| Crystal | Space group | Functional | ΔH_mix relative to ZnSnO₃ (C2/m) and CdSnO₃ (C2/m) [meV per atom] |
|---|---|---|---|
| ZnCdSn₂O₆ | Cm, no. 8 | PBE+D3 | 6.513 |